Simulation summary

transition-state theory on optB88-vdW//r²SCAN+rVV10 run on bare TiN(100), reaction [C6H5O]* + MoCl5 → Cl* + [C6H5O]MoCl4 at a full inhibitor layer of phenol (bound by phenol → C6H5O* + ½ H2; 5.6 per nm²), less one molecule per cell,, 1.78 nm² cell, gas at 10 Pa (remark: not checked against measurements; each molecule is taken to wait as the bound ion; from a constrained structure, not a true saddle; its electronic state is in doubt; the adsorbed precursor is ionized, so this holds only at about one per cell; the top may be a constrained point on the way into the layer; with estimated vibrations) finished: log10 of the net rate per site in s⁻¹ at 250 °C, ignoring competing reactions = -8.6, log10 of the net rate per site in s⁻¹ at 400 °C, ignoring competing reactions = -4.2, log10 of the net rate per site in s⁻¹ at 550 °C, ignoring competing reactions = -3.1
transition-state theory on ωB97M-V//r²SCAN+rVV10 run on (-111) facet of monoclinic HfO2 bearing 2.3 terminal and 2.3 bridging hydroxyl (OH) groups per square nanometer, reaction O-[C3H9Si]* + MoO2Cl2 → O-MoO2Cl* + [C3H9Si]Cl at a full inhibitor layer of (dimethylamino)trimethylsilane (bound by SiMe3(NMe2) + H* → SiC3H9* + C2H7N; 3.1 per nm²), 1.31 nm² surface unit cell, gas-phase pressure of 10 Pa (remark: not checked against measurements; an unconfirmed saddle; with estimated vibrations) finished: log10 of the net rate per site in s⁻¹ at 250 °C, ignoring competing reactions = -6.9, log10 of the net rate per site in s⁻¹ at 400 °C, ignoring competing reactions = -5.7, log10 of the net rate per site in s⁻¹ at 550 °C, ignoring competing reactions = -5.0
transition-state theory on r²SCAN+rVV10 run on bare Ru(0001), reaction Ru(tmm)(CO)3 → C7H5O3Ru* + H* (by C-H scission; Ru(tmm)(CO)3 = tricarbonyl(trimethylenemethane)ruthenium) at a full inhibitor layer of p-toluidine (bound by toluidine → C7H8N* + ½ H2; 1.9 per nm²), 1.57 nm² cell, gas at 10 Pa (remark: not checked against measurements; no path to this product was searched; the inhibitors move aside, over an unknown barrier; with estimated vibrations) finished: log10 of the net rate per site in s⁻¹ at 150 °C, ignoring competing reactions = -9.1, log10 of the net rate per site in s⁻¹ at 250 °C, ignoring competing reactions = -7.6, log10 of the net rate per site in s⁻¹ at 350 °C, ignoring competing reactions = -6.6
transition-state theory on rev-vdW-DF2//r²SCAN+rVV10 run on clean W(110), reaction HfCp2Cl2 → Hf(C5H5)2Cl* + Cl* (HfCp2Cl2 = dichlorobis(cyclopentadienyl)hafnium) at a full inhibitor layer of aniline (bound by aniline → C6H6N* + ½ H2; 2.7 per nm²), 1.48 nm² surface unit cell, gas-phase pressure of 10 Pa (remark: not checked against measurements; from a constrained structure, not a true saddle; the product can fall back, so it assumes a further step that takes 1 s; the top may be a constrained point on the way into the layer; with estimated vibrations) finished: log10 of the net rate per site in s⁻¹ at 150 °C, ignoring competing reactions = -6.0, log10 of the net rate per site in s⁻¹ at 250 °C, ignoring competing reactions = -7.7, log10 of the net rate per site in s⁻¹ at 350 °C, ignoring competing reactions = -8.9
transition-state theory on optB88-vdW//r²SCAN+rVV10 run on clean Cu(111), reaction HfCp(NMe2)3 → Hf(C5H5)(NMe2)2* + NMe2* (HfCp(NMe2)3 = (cyclopentadienyl)tris(dimethylamido)hafnium) at a full inhibitor layer of butanoic acid (bound by nPrCOOH → C4H7O2* + ½ H2; 6.1 per nm²), less one molecule per cell,, 1.48 nm² surface unit cell, gas-phase pressure of 10 Pa (remark: not checked against measurements; a higher saddle may lie on the way; a surface atom is drawn up, over an unknown barrier; an unconfirmed saddle; the product can fall back, so it assumes a further step that takes 1 s; with estimated vibrations) finished: log10 of the net rate per site in s⁻¹ at 150 °C, ignoring competing reactions = -42.2, log10 of the net rate per site in s⁻¹ at 250 °C, ignoring competing reactions = -37.5, log10 of the net rate per site in s⁻¹ at 350 °C, ignoring competing reactions = -34.2
transition-state theory on r²SCAN+rVV10 run on a-SiO2 slab with 4.1 surface OH per nm², reaction O-H* + Ru(tmm)(CO)3 → O-Ru(CO)3(tmm·H)* (Ru(tmm)(CO)3 = tricarbonyl(trimethylenemethane)ruthenium) at a full inhibitor layer of benzoic acid (bound by PhCOOH + OH* → C7H5O2* + H2O; 3.4 per nm²), 1.45 nm² surface unit cell, gas-phase pressure of 10 Pa (remark: not checked against measurements; from a constrained structure, not a true saddle; one patch of a glass that a learned potential made; other bonds change too; the final products' energy is unknown; the slab has a lower form; with estimated vibrations) finished: log10 of the net rate per site in s⁻¹ at 150 °C, ignoring competing reactions = -31.2, log10 of the net rate per site in s⁻¹ at 250 °C, ignoring competing reactions = -25.5, log10 of the net rate per site in s⁻¹ at 350 °C, ignoring competing reactions = -21.7